P2S2SeY4 (space group P-42m, tetragonal)
functional: PBE
ΔE_f: -1.33 eV/atom

ilmenite nickel titanium trioxide, Fe_Ni defect, x_Fe = 12.5%
functional: WC
remark: not the ground state
calculated widest band gap in the vicinity of the Fermi level: 0.774 eV
calculated energy of the lowest unoccupied state relative to the highest occupied state: 0.023 eV

Se4SnTa (space group P2/m, monoclinic), 2D form, 1-layer-thick film
functional: LDA
D(E) averaged from about 0.2 eV below to about 0.2 eV above E_F: 0.407 states/eV per atom

AsRuSb (space group Pmn21, orthorhombic), neutral V_As defect, -1% biaxial epitaxial strain on (010) (ordered-phase indexing), 24-atom simulation cell
functional: r2SCAN
calculated energy of the lowest unoccupied state relative to the highest occupied state: 0.000 eV

ordered Zn0.8Cd0.2S0.6Se0.4 (space group Cm, monoclinic)
functional: PET-OMat-S (machine-learned potential)
VRH shear modulus G: 27.26 GPa
E_Hill: 70.98 GPa
highest Gamma-point phonon wavenumber of the calculated cell: 305.0 cm⁻¹
mixing enthalpy with respect to Cm Cd5S3Se2 and Cm Zn5S3Se2: 7.839 meV atom⁻¹

Pt2Si (space group I4/mmm), (100) surface, 5.9 Å film
functional: PBE
remark: doubtful: it includes the strain energy of another functional's geometry
γ_surf: 1.46 J m⁻²

nickel monoboride (space group Cmcm, orthorhombic)
functional: LDA
D(E) averaged from about 0.2 eV below to about 0.2 eV above E_F: 0.299 states/eV per atom
Fermi-surface average of v_F: 4.571 10⁵ m/s

AlGa4InN6 (space group P3m1, trigonal), neutral V_Ga defect (site 2 of 4), 36-atom cell, chemical potentials of the pure elements
functional: PBEsol+D3
remark: doubtful: it includes the strain energy of another functional's geometry
E_form: 7.51 eV

Al3P2As (space group P3m1), (11-20) surface, 9.8 Å film
functional: LDA
valence band maximum below the vacuum level: 5.66 eV

SnSe2, Ga substituting for Sn in a sheet, 1 in 12
functional: rev-vdW-DF2
WF: 6.32 eV

C14 Os2Zr, neutral Zr_Os defect (6-fold site), 36-atom supercell
functional: PBE
D(E) averaged from about 0.4 eV below to about 0.4 eV above E_F: 0.958 states/eV per atom

(10-10) ordered W0.5Mo0.5C surface (space group P-3m1, trigonal), film 10.1 angstroms in thickness
functional: revPBE
D(E) averaged from about 0.2 eV below to about 0.2 eV above E_F: 0.390 states/eV per atom